Computed values

Formula  Space group  Method  Electron effective mass m_e* along the b direction [mₑ]
Sr2Cu(OH)6  #14  DFT-r2SCAN  32